Simulation summary

compound & space group & case & method & total magnetic moment per atom [Bohr magnetons per atom] \\
\hline
Mn$_{2}$Y$_{2}$CSi$_{2}$ & C2/m & spin-polarized, FM & r²SCAN & 0.4 \\
NpO2F2 & R-3m & - & rVV10 & 0.2 \\
cesium nickel bromide (CsNiBr$_{3}$) & P6$_{3}$/mmc & - & HSE06 & 0.4 \\
PbMnWO$_{6}$ (lead manganese tungsten oxide) & P312 & using the BaMnWO$_{6}$ cell parameters & BEEF-vdW & 0.3 \\
SrCrO$_{2}$ (strontium chromium oxide) & P4/mmm & +2% (100) biaxial strain & HSE06 & 0.0 \\
CrGe$_{2}$F$_{6}$ & P-1 & - & LDA & 0.4 \\
intermetallic Fe$_{3}$Cu$_{4}$ & R3 & - & HSE06 & 1.3 \\
Li$_{2}$PbCrO$_{4}$ (lithium lead chromium oxide) & I-42m & - & PBEsol & 0.2 \\
Fe₂PtNiN & P4/mmm, #123 & at 5 GPa & HSE06 & 1.3 \\
SrFeCr2O8 & P-3m1 & -2% uniaxial strain along [11-20] & PBEsol & 0.3 \\
oxygen (O) & P4$_{2}$/mnm & - & sX-LDA & 1.0 \\
VSn$_{2}$PtS$_{8}$ (vanadium tin platinum sulfide) & P-3m1 & spin-polarized, FM & vdW-DF & 0.1 \\